## initially bare amorphous InGaZnO4, then modified (O replaced by 2 F: 0.9 per nm²), recoil ejection of F from the surface, kick along the outward normal to the F atom, which has 1 F-In and 1 F-Ga bonds to the surface and is outermost, 1.16 nm² cell at 0 K
RPBE on r2SCAN geometries results
remark: not checked against measurements; a learned potential made the glass
energy cost of removing a neutral fluorine atom with all atomic positions fixed: 5.29 eV

## initially bare cubic TaN(100), then modified (N replaced by O: 5.2 per nm²), recoil ejection of O from the surface, T = 0 K, cell area A = 0.77 nm², outward recoil ⊥ surface, outermost O bound to 2 substrate Ta atoms
PBEsol on r2SCAN geometries results
remark: not checked against measurements
energy cost of removing a neutral oxygen atom with all atomic positions fixed: 8.65 eV

## Br/Si(100) at a coverage of 13.5 nm⁻² (substrate initially bare with p(2×2) buckled dimers), recoil ejection of Si2Br5 from the surface, Si2Br5 group with 1 Si–Si back-bond and its Si at 3.48 Å below the outermost atom, launched as a whole along the outward normal, 1.18 nm² surface cell, T = 0 K
r2SCAN+rVV10 on r2SCAN geometries results
remark: the same calculation in r2SCAN missed its lab check on differences between elements' cohesive energies
energy cost of removing a neutral Si2Br5 group with both fragment and surface held rigid: 3.01 eV

## initially bare TiN(100), then modified (N replaced by O: 8.4 per nm²), recoil ejection of TiO3 from the surface, kick along the outward normal to the group TiO3 as a whole with ligands that it shared with its neighbours, which has 2 Ti-N and 12 O-Ti bonds to the surface and whose Ti lies 0.36 Å below the highest atom, 0.71 nm² cell at 0 K
r2SCAN+rVV10 on r2SCAN geometries results
remark: not checked against measurements
energy cost of removing a neutral TiO3 group with both fragment and surface held rigid: 21.57 eV

## bare wurtzite ZnO(10-10) after O → 2 Cl substitution at 0.7 nm⁻², recoil ejection of ZnCl from the surface, ZnCl with its bridging ligands kicked collectively along the outward normal, 2 Zn–O + 1 Zn–Cl + 1 Cl–Zn bonds to the surface, Zn depth 1.71 Å below the top atom, cell area 1.34 nm², 0 K
RPBE on r2SCAN geometries results
remark: not checked against measurements
energy cost of removing a neutral ZnCl group with both fragment and surface held rigid: 4.20 eV

## O/Al(111) at a coverage of 3.6 atoms/nm², recoil ejection of AlO from the surface, outward-normal kick to the whole AlO group incl. shared ligands, 6 Al-Al, 1 Al-O and 2 O-Al bonds to the surface, Al 0.61 Å below the highest atom, 0.83 nm² cell, 0 K
RPBE on r2SCAN geometries results
remark: the same calculation in r2SCAN missed its lab check on differences between elements' cohesive energies
energy cost of removing a neutral AlO group with both fragment and surface held rigid: 6.44 eV

## (1-102)-oriented fluorinated α-Al2O3 with 8.2 terminal F per nm² and 8.2 bridging F per nm², recoil ejection of O from the surface, PKA: O with 4 O–Al bonds to the surface, depth from topmost atom: 2.41 Å, direction: outward normal, cell: 1.22 nm², temperature: 0 K
HSE06 on r2SCAN geometries results
remark: not checked against measurements
energy cost of removing a neutral oxygen atom with all atomic positions fixed: 10.01 eV

## S/Mo(110) at a coverage of 1.2 atoms/nm², recoil ejection of MoS from the surface, kick along the outward normal to the group MoS as a whole with ligands that it shared with its neighbours, which has 10 Mo-Mo and 3 S-Mo bonds to the surface and whose Mo lies 1.66 Å below the highest atom, 0.84 nm² cell at 0 K
RPBE on r2SCAN geometries results
remark: the same calculation in r2SCAN missed its lab check on differences between elements' cohesive energies
energy cost of removing a neutral MoS group with both fragment and surface held rigid: 10.40 eV

## fluorinated rutile GeO2(110), with 5.6 terminal F and 5.6 bridging F per nm², recoil ejection of Ge from the surface, Ge given momentum along the outward surface normal, 4 Ge-O and 2 Ge-F bonds to the rest of the surface, Δz = 1.96 Å below the highest atom, 1.07 nm² cell, 0 K
r2SCAN results
remark: not checked against measurements
energy cost of removing a neutral germanium atom with all atomic positions fixed: 16.18 eV

## hydroxylated β-Ga2O3(010), with 5.8 terminal OH and 5.8 bridging OH per nm², recoil ejection of H from the surface, H knocked outward at 0° to the surface normal, no atom higher, 1 H-O bond to the substrate, 1.37 nm² supercell at 0 K
RPBE on r2SCAN geometries results
remark: not checked against measurements
energy cost of removing a neutral hydrogen atom with all atomic positions fixed: 5.22 eV

## β-Si3N4(0001) with Si–H and NH densities of 6.0 and 6.0 nm⁻², recoil ejection of N from the surface, PKA: N with 3 N–Si bonds to the surface, depth from topmost atom: 1.01 Å, direction: outward normal, cell: 1.50 nm², temperature: 0 K
PBEsol on r2SCAN geometries results
remark: not checked against measurements
energy cost of removing a neutral nitrogen atom with all atomic positions fixed: 11.35 eV

## O/Cu(111) at a coverage of 6.1 atoms/nm², recoil ejection of Cu from the surface, kick along the outward normal to Cu, 9 Cu-Cu and 1 Cu-O bonds to the surface, 1.13 Å below the highest atom, 0.66 nm² cell at 0 K
r2SCAN results
remark: this method missed its lab check on differences between elements' cohesive energies
energy cost of removing a neutral copper atom with all atomic positions fixed: 5.14 eV

## initially bare monoclinic HfO2(-111), then modified (O replaced by 2 Cl: 1.5 per nm²), recoil ejection of HfCl from the surface, kick along the outward normal to the group HfCl as a whole with ligands that it shared with its neighbours, which has 6 Hf-O, 1 Hf-Cl and 1 Cl-Hf bonds to the surface and whose Hf lies 2.49 Å below the highest atom, 1.31 nm² cell at 0 K
r2SCAN results
remark: not checked against measurements
energy cost of removing a neutral HfCl group with both fragment and surface held rigid: 21.60 eV

## (100) germanium substrate, originally bare with buckled dimers in a p(2×2) pattern, that has taken up 4.7 × 10¹⁴ HF/cm², recoil ejection of H from the surface, H knocked outward at 0° to the surface normal, starting 0.16 Å below the highest atom, 1 H-Ge bond to the substrate, 1.28 nm² supercell at 0 K
HSE06 on r2SCAN geometries results
remark: the same calculation in r2SCAN missed its lab check on differences between elements' cohesive energies
energy cost of removing a neutral hydrogen atom with all atomic positions fixed: 3.25 eV

## α-quartz SiO2(0001), initially bare and closed by siloxane bridges, with 3.5 HF per nm² added, recoil ejection of SiF(OH) from the surface, whole SiF(OH) group kicked along the outward surface normal, 2 Si–O bonds to the surface, group's Si atom 2.08 Å below the topmost atom, 1.44 nm² cell, 0 K
PBEsol on r2SCAN geometries results
remark: not checked against measurements
energy cost of removing a neutral SiF(OH) group with both fragment and surface held rigid: 11.05 eV

## clean Ru(10-10), recoil ejection of Ru from the surface, kick at 50° to the outward normal, random open azimuth, to the outermost Ru (tied to the surface by 8 Ru-Ru bonds), 0.92 nm² in-plane cell, 0 K
r2SCAN+rVV10 on r2SCAN geometries results
remark: the same calculation in r2SCAN missed its lab check on differences between elements' cohesive energies; r2SCAN probably overstates the slab's magnetism
energy cost of removing a neutral ruthenium atom with all atomic positions fixed: 8.08 eV